formula & space group & theory & formation energy [eV/atom] \\
\hline
GaGe2Sb & I-42d & r2SCAN+rVV10 & 0.01 \\